{"compound": "Ge(001)-(2×1):H surface, apart from the reacting sites", "system": "reaction F* + H* → HF(g) (recombinative desorption) at the two atoms of one dimer (Ge-F and Sn-H), A = 2.56 nm² per surface cell", "method": "HSE06-D3(BJ)//r²SCAN+rVV10", "remark": "not checked against measurements", "reaction energy with products at infinite separation [eV]": 1.23, "pre-desorption reaction energy (to adsorbed products) [eV]": 1.01, "energy cost of desorbing the gaseous product from the surface [eV]": 0.22}
{"compound": "surface reaction cyclo[CH2CH2CH2CHCH]* → cyclo[CH2CH2CHCHCH]* + H* over the Al-terminated (10-11) plane of Ni2Al3", "method": "RPBE//rev-vdW-DF2", "remark": "not checked against measurements", "reaction energy for separately adsorbed reactants and products [eV]": 0.11}
{"compound": "reaction Rh(CH2CHCH2)2* + H* → Rh(CH2CHCH2)* + CH3CHCH2* on the Rh(100) surface", "method": "RPBE//rev-vdW-DF2", "remark": "this method puts whole depositions too far uphill", "reaction energy for separately adsorbed reactants and products [eV]": 0.08}
{"compound": "surface reaction SiH2Cl2(ads) → SiH2Cl(ads) + Cl(ads) on Co/Si-terminated CoSi(100) initially covered with CO at 3.4 per nm²", "system": "in-plane cell area 1.17 nm²", "method": "optB88-vdW//rev-vdW-DF2", "remark": "not checked against measurements", "reaction energy for separately adsorbed reactants and products [eV]": -0.12}
{"compound": "bond scission in CNH* yielding CN* + H* on Si-terminated HfSi(210) (axes chosen so that b < c < a)", "method": "optB88-vdW//rev-vdW-DF2", "remark": "not checked against measurements", "reaction energy for separately adsorbed reactants and products [eV]": -0.01}
{"compound": "reaction Ru(C2H5)Cp(CO)2* + O* → Ru(C2H4)Cp(CO)2* + OH* on Ru(10-11)", "method": "r²SCAN+rVV10//rev-vdW-DF2", "remark": "this method puts whole depositions too far uphill; a ligand is bound by another atom than usual; an adsorbate's ring lies on the surface, and has nearly left its metal", "reaction energy for separately adsorbed reactants and products [eV]": -1.21}
{"compound": "Si3H8* → SiH3SiHSiH3* + H* on the Si-terminated tetragonal WSi2(112) surface with 4.8 CH3/nm² preadsorbed", "system": "in-plane cell area 1.24 nm²", "method": "RPBE//rev-vdW-DF2", "remark": "not checked against measurements; the layer rearranges into a higher form than its reference, and a lower one may exist", "reaction energy for separately adsorbed reactants and products [eV]": 0.90}
{"compound": "the reaction CH3C(O)2CHC(CH3)O* → CH3C(O)2CHC(CH2)O* + H* on Ir(100)", "method": "RPBE//rev-vdW-DF2", "remark": "not checked against measurements", "reaction energy for separately adsorbed reactants and products [eV]": -0.60}